Simulation summary

Pd9VSc2 in P4/mmm, #123 was studied in r2SCAN meta-GGA, where its minimum Pd–Pd interatomic distance equals 2.72 Å, its V–Pd nearest-neighbor distance equals 2.72 Å and its Sc–Pd nearest-neighbor distance equals 2.78 Å. Within r2SCAN meta-GGA, ZrScB4 in Immm, #71 is found to have a formation energy of -0.99 eV per atom. YPt2GaAl in I-4m2 was studied in r2SCAN meta-GGA, where its bulk modulus equals 136 GPa. In2MnSe3S in P1, #1 was studied in r2SCAN+rVV10, where its Mn–S nearest-neighbor distance equals 2.40 Å, its In–S nearest-neighbor distance equals 2.49 Å and its Mn–Se nearest-neighbor distance equals 2.54 Å. Within r2SCAN meta-GGA, InPd12Y4 in Im-3m, #229 is found to have a L* value of 80, an a* of 1, a b* of 3 and a CIELAB chroma C* of 3. Within r2SCAN meta-GGA, Sc5P4Se in I4/m, #87 is found to have a L* value of 68, an a* of -2, a b* of 0.00 and a CIELAB chroma C* of 2. Within r2SCAN+rVV10, CH8N3O3P in P21 is found to have a stiffness coefficient c11 of 14.8 GPa, a stiffness coefficient c12 of 13.1 GPa, a stiffness coefficient c13 of 12.8 GPa, a stiffness coefficient c22 of 30.6 GPa, a stiffness coefficient c23 of 23.5 GPa and a stiffness coefficient c33 of 58.3 GPa. Mg11Ca3 in Immm, #71 was studied in r2SCAN meta-GGA, where its imaginary part of the interband dielectric function at 3 eV equals 4.0 and its imaginary part of the interband dielectric function at 5 eV equals 1.6. Within r2SCAN meta-GGA, PtPdCo2 in Cmmm, #65 is found to have a reflectivity at 450 nm of 63 %, a reflectivity at 550 nm of 66 %, a reflectivity at 633 nm of 66 % and a reflectivity at 650 nm of 66 %. Al3PdLa in Pnma, #62 was studied in r2SCAN meta-GGA, where its volume-normalised absorption cross-section of a small spherical particle in water over 400–700 nm equals 15 μm²/μm³ and its volume-normalised absorption cross-section of a small spherical particle in water over 700–1350 nm equals 5.5 μm²/μm³. AmI5 in Cm, #8 was studied in r2SCAN+rVV10, where its minimum I–I interatomic distance equals 2.81 Å and its Am–I nearest-neighbor distance equals 3.11 Å. Within r2SCAN meta-GGA, ZnTi2 in Cmcm, #63 is found to have a volume of 16.1 Å^3/atom. Within r2SCAN meta-GGA, RhMn5 in Amm2, #38 is found to have a minimum Mn–Mn interatomic distance of 2.58 Å and a Mn–Rh nearest-neighbor distance of 2.67 Å. Within r2SCAN meta-GGA, NpSrK2F8 in Pmmm, #47 is found to have a Np–F nearest-neighbor distance of 2.21 Å, a Sr–F nearest-neighbor distance of 2.45 Å and a K–F nearest-neighbor distance of 2.58 Å. Ni2CoTe2 in Ibam was studied in r2SCAN meta-GGA, where its density of states at the Fermi level equals 0.45 per eV per atom. Within r2SCAN meta-GGA, Al2AuHf2 in C2/m, #12 is found to have a L* value of 76, an a* of 1, a b* of 8 and a CIELAB chroma C* of 8. MgHfIrAl in F-43m was studied in r2SCAN meta-GGA, where its electron effective mass equals 1.30 m₀. Within r2SCAN meta-GGA, Rh3LuB2 in P6/mmm, #191 is found to have an electric field gradient (EFG) Vzz at boron nuclei of -0.49 ×10²¹ V/m², an EFG asymmetry parameter η at the B site of 0.00, a B NQCC (absolute value) of 0.477 MHz and a max. NQR freq. (B) of 0.238 MHz. TiNbSbO6 in P-1 was studied in r2SCAN meta-GGA, where its volume equals 12.3 Å^3/atom. Within r2SCAN meta-GGA, Ca2CuAl3 in P63/mmc is found to have a Re(ε) at 633 nm of 0.99 and an imaginary part of the dielectric function at 633 nm of 16. Within r2SCAN+rVV10, NpMgCl6 in R-3, #148 is found to have a formation energy of -2.19 eV per atom. AcRbSiS4 in P21/m, #11 was studied in r2SCAN+SOC, where its spin splitting of the valence band equals 0.00 meV, its valence-band spin-splitting coefficient α equals 0.00 eV Å, its conduction-electron spin splitting equals 0.00 meV and its CB spin-splitting coefficient α equals 0.00 eV Å. Within r2SCAN meta-GGA, Pt3YB in P21/m, #11 is found to have a mean Bader charge on yttrium atoms of 1.85 e, a mean Bader charge on platinum atoms of -0.75 e and a mean Bader charge on boron atoms of 0.40 e. Ba3Rh8B6 in Fmmm was studied in r2SCAN meta-GGA, where its Re(ε) at 633 nm equals 3.4 and its imaginary part of the dielectric function at 633 nm equals 18. Within r2SCAN meta-GGA, InMg in Pmma, #51 is found to have a Re(ε) at 633 nm of -22 and an imaginary part of the dielectric function at 633 nm of 23. PbAg4P10 in R3m, #160 was studied in r2SCAN meta-GGA, where its computed direct band gap with SOC equals 0.94 eV. KTlReBr6 in P-31c was studied in r2SCAN+rVV10, where its hole effective mass mh* in the (001) plane equals 4.7 m₀ and its mh* along c equals 2.3 m₀. Within r2SCAN meta-GGA, Al4AuYGe2 in R-3m, #166 is found to have a density of states at the Fermi level of 0.18 per eV per atom. Ba4RbSb3O in I4/mcm, #140 was studied in r2SCAN+rVV10, where its stiffness coefficient c11 equals 56.5 GPa, its stiffness coefficient c12 equals 12.2 GPa, its stiffness coefficient c13 equals 16.4 GPa, its stiffness coefficient c33 equals 50.6 GPa, its stiffness coefficient c44 equals 18.8 GPa and its stiffness coefficient c66 equals 14.3 GPa. Within r2SCAN meta-GGA, Sc3Ru3SiP2 in P-62m is found to have an imaginary part of the interband dielectric function at 3 eV of 18 and an imaginary part of the interband dielectric function at 5 eV of 9.3. Within r2SCAN meta-GGA, In6IrSr2 in P-3m1, #164 is found to have an average interband contribution to Im(ε) in the 800–2500 nm range of 54. Within r2SCAN+rVV10, SnN2F4 in P-1, #2 is found to have a 5s-projected electron count per Sn site in the occupied bands of 0.6, a centroid of the occupied Sn 5s PDOS (E_VBM = 0) of -5.85 eV, a 5p-projected electron count per Sn site in the occupied bands of 0.7, a centroid of the occupied Sn 5p PDOS (E_VBM = 0) of -3.56 eV, a 2p-projected electron count per N site in the occupied bands of 3.0 and a centroid of the occupied N 2p PDOS (E_VBM = 0) of -1.63 eV.